Calculated properties

crystal; system; method; remark; result
H-covered Ge(111) with one adatom bound to each topmost Ge; etch step (*Ge)SiH(OH)2 + HF(g) → *GeH + SiHF(OH)2(g) (HF breaking the last Si-Ge back bond), lateral cell size: 1.25 nm²; RPBE//r²SCAN+rVV10; r2SCAN+rVV10 missed its lab check on barriers; "activation barrier (from the adsorbed state) 1.37 eV; transition-state energy (relative to the separated reactants) 1.16 eV; reverse barrier (from the adsorbed products) 2.43 eV"
α-cristobalite SiO2(101) with 4.9 single silanols per nm²; "reaction O-BCl2* + N2H4 → O-BCl(NHNH2)* + HCl (co-reactant's ligand exchange; following O-H* + BCl3 → O-BCl2* + HCl; the grafted B is bonded to one O of the surface), 1.63 nm² cell"; HSE06-D3(BJ)//r²SCAN+rVV10 with a CCSD(T) cluster correction; "r2SCAN+rVV10 missed its lab check on barriers; the saddle covers only part of the step"; "activation barrier (from the adsorbed state) 1.01 eV; transition-state energy (relative to the separated reactants) -0.73 eV; overall barrier (largest rise from any state to a later one, desorption included) 1.34 eV"
(2×1)-reconstructed Si(100) carrying one F on every dimer atom; "etch step (*Si)2(*SiF)GeF + HF(g) → (*Si)2GeF2 + *SiHF (HF breaking the Ge-Si dimer bond; Ge in place of the reacting Si atom), in-plane supercell area: 1.18 nm2"; ωB97M-V//r²SCAN+rVV10; r2SCAN+rVV10 missed its lab check on barriers; activation barrier (from the adsorbed state) 1.90 eV